{"formula": "Bi3Nb12VO36", "sg": "P1", "xc": "r2SCAN", "atomic volume [Å³/atom]": 12.9}